DFT results

compound & system & functional & remark & Bader charge on P in the ground state [e] \\
\hline
pristine InP(110) & surface P atom (bonded to In, and to F and Cl of the adsorbate; 1.8 Å above the adsorbate-free surface's top heavy atom) beside reacted ClF3 (split into Cl (on In and P), 2 × F (on In) and F (on P)), surface coverage 0.68 nm⁻² & r²SCAN on r²SCAN+rVV10 geometries & other products may be lower & 1.01 \\